Simulation summary

Within r²SCAN, Rb2BaH4 (space group I-42d) is found to have an effective mass of holes in the a–b plane of 4.3 m₀ and a m*_h,∥c of 1.8 m₀.

Within r2SCAN+rVV10, monoclinic C5H7AgO2 (space group #14) is found to have a m*_h,∥c of 2.0 m₀ and a b-axis hole effective mass of 3.1 m₀.

orthorhombic lithium lead chromium oxide (LiPbCrO4) (space group #74) was studied in r2SCAN+U, where its hole effective mass along the a axis equals 1.7 m₀ and its b-axis hole effective mass equals 6.5 m₀.

TlLa3O6 (space group Cmc21) was studied in r²SCAN, where its m*_h,∥c equals 2.3 m₀, its b-axis hole effective mass equals 5.3 m₀ and its hole effective mass along the a axis equals 14 m₀.

monoclinic gadolinium phosphide (GdP5) (space group #11) was studied in r²SCAN, where its hole effective mass at 12° from the a axis equals 0.51 m₀, its b-axis hole effective mass equals 0.75 m₀ and its effective mass of holes at 12° to the ab-plane normal equals 2.1 m₀.

RaCu3O4 (space group Cmmm) was studied in r²SCAN, where its b-axis hole effective mass equals 0.49 m₀ and its hole effective mass along the a axis equals 0.70 m₀.

orthorhombic cesium terbium silver telluride (CsTb2Ag3Te5) (space group #63) was studied in r2SCAN+rVV10, where its hole effective mass along the a axis equals 0.18 m₀, its m*_h,∥c equals 0.60 m₀ and its b-axis hole effective mass equals 1.4 m₀.

Within r2SCAN+rVV10, C10H12IN3O6S (space group P21/m) is found to have a hole effective mass at 2 degrees from the crystallographic c direction of 2.6 m₀, a b-axis hole effective mass of 3.9 m₀ and an effective mass of holes at 2° to the bc-plane normal of 23 m₀.

monoclinic cesium scandium neptunium telluride (Cs3Sc2NpTe6) (space group #12) was studied in r2SCAN+rVV10, where its b-axis hole effective mass equals 0.77 m₀, its hole effective mass along the a axis equals 1.2 m₀ and its m_h* (⊥ ab plane) equals 8.5 m₀.

Within r²SCAN, orthorhombic B2 Ba1 Be2 O6 (space group #70) is found to have a m*_h,∥c of 1.6 m₀, a b-axis hole effective mass of 2.4 m₀ and a hole effective mass along the a axis of 5.0 m₀.

tetragonal barium chromium tungsten oxide (Ba2CrWO6) (space group #139) was studied in r2SCAN+U, where its effective mass of holes in the a–b plane equals 5.0 m₀ and its m*_h,∥c equals 0.41 m₀.

Within r2SCAN+U, trigonal thallium cadmium nickel fluoride (Tl3Cd2NiF9) (space group #164) is found to have an effective mass of holes in the a–b plane of 2.6 m₀ and a m*_h,∥c of 3.6 m₀.

Within r2SCAN+rVV10, Na4SrBr6 (space group Cmcm) is found to have a m*_h,∥c of 1.3 m₀, a b-axis hole effective mass of 2.9 m₀ and a hole effective mass along the a axis of 4.2 m₀.

Within r2SCAN+rVV10, rhombohedral potassium neodymium uranium sulfide (K3Nd3US8) (space group #166) is found to have an effective mass of holes in the a–b plane of 3.3 m₀.

Within r2SCAN+rVV10, C16H16N2O5Zn (space group P-1) is found to have a hole effective mass along a direction 4° from [101] of 14 m₀ and a hole effective mass m_h* at 11° from the b* axis of 37 m₀.

Within r²SCAN, orthorhombic calcium niobium oxide (CaNb2O6) (space group #55) is found to have a m*_h,∥c of 1.6 m₀, a b-axis hole effective mass of 2.9 m₀ and a hole effective mass along the a axis of 6.2 m₀.

tetragonal cesium sodium lead bromide (CsNa2Pb2Br7) (space group #139) was studied in r2SCAN+rVV10, where its effective mass of holes in the a–b plane equals 0.21 m₀.

Within r2SCAN+rVV10, orthorhombic rubidium lithium calcium bromide (Rb2LiCaBr5) (space group #36) is found to have a hole effective mass along the a axis of 1.7 m₀ and a m*_h,∥c of 12 m₀.

KGdSeS (space group R3m) was studied in r2SCAN+rVV10, where its effective mass of holes in the a–b plane equals 0.65 m₀ and its m*_h,∥c equals 3.8 m₀.

Within r2SCAN+rVV10, triclinic C5H7N3O2 (space group #2) is found to have a hole effective mass m_h* at 11° from [010] of 1.8 m₀ and a hole effective mass at 5° from the a axis of 6.8 m₀.

tetragonal ordered RbNaSe0.5S0.5 (space group #99) was studied in r2SCAN+rVV10, where its effective mass of holes in the a–b plane equals 1.5 m₀ and its m*_h,∥c equals 9.6 m₀.

orthorhombic F4 H1 Pu1 (space group #63) was studied in r²SCAN, where its hole effective mass along the a axis equals 32 m₀ and its m*_h,∥c equals 47 m₀.

Within r2SCAN+rVV10, orthorhombic ordered KCuSe0.5S0.5 (space group #38) is found to have a hole effective mass along the a axis of 0.22 m₀, a m*_h,∥c of 8.5 m₀ and a b-axis hole effective mass of 17 m₀.

orthorhombic barium samarium titanium oxide (BaSm2Ti3O10) (space group #63) was studied in r²SCAN, where its hole effective mass along the a axis equals 0.67 m₀ and its m*_h,∥c equals 3.6 m₀.

Within r2SCAN+rVV10, Rb2GeAs2Se6 (space group P-3) is found to have an effective mass of holes in the a–b plane of 0.68 m₀ and a m*_h,∥c of 29 m₀.

Within r2SCAN+rVV10, NaYZnSe3 (space group P21/m) is found to have a hole effective mass along a direction 3° from [101] of 0.48 m₀, a b-axis hole effective mass of 1.1 m₀ and a hole effective mass along a direction 11° from [10−1] of 2.9 m₀.

Within r²SCAN, triclinic Mg3 Mo2 O11 Se1 (space group #2) is found to have a hole effective mass at 3° from the a axis of 10 m₀ and a hole effective mass along a direction 3° from [01−1] of 29 m₀.

triclinic C14H4N4F6 (space group #2) was studied in r2SCAN+rVV10, where its b-axis hole effective mass equals 0.86 m₀ and its hole effective mass along a direction 10° from [10−1] equals 15 m₀.

orthorhombic sodium magnesium rhodium fluoride (Na2MgRhF8) (space group #65) was studied in r²SCAN, where its hole effective mass along the a axis equals 13 m₀, its b-axis hole effective mass equals 15 m₀ and its m*_h,∥c equals 24 m₀.

Tl2Ni(SeO3)2 (space group C2/m) was studied in r2SCAN+U+rVV10, where its effective mass of holes at 19° to the bc-plane normal equals 1.9 m₀, its b-axis hole effective mass equals 3.2 m₀ and its hole effective mass at 19 degrees from the crystallographic c direction equals 12 m₀.

Within r²SCAN, BiCuSCl2 (space group Cmcm) is found to have a m*_h,∥c of 1.4 m₀, a b-axis hole effective mass of 1.9 m₀ and a hole effective mass along the a axis of 2.8 m₀.

Within r2SCAN+rVV10, C10H10O3 (space group P-1) is found to have an effective mass of holes at 3° to the bc-plane normal of 0.98 m₀ and a hole effective mass m_h* at 21° from the b* axis of 8.5 m₀.